bare cubic TaN(100), distorted, surface Ta atom (bonded to 5 N, and to Cl of the adsorbate; 0.7 Å below the adsorbate-free surface's top heavy atom; one of 2 alike) beside intact adsorbed MoOCl4, coverage 0.65 per nm² by r2SCAN ΔSCF on r2SCAN+rVV10 geometries (remark: its lab check passed, but had no case like this; the thin slab distorts; the surface is metastable, as it has a lower form; partly dissociated, with a bond stretched by over 18%; the slab is probably too thin, so it may be 0.4 eV off; at best metastable, as a reacted form is lower) -> Ta 4f7/2 BE shift from the substrate signal 0.08 eV, Ta 4f7/2 BE shift from the substrate line (initial-state part only) -0.01 eV, Ta 4f7/2 core-level shift from the substrate line (final-state part only) 0.09 eV